DFT results

Si4C3Ge [Pmm2], at 12 GPa / LAK / calculated band gap 0.0 eV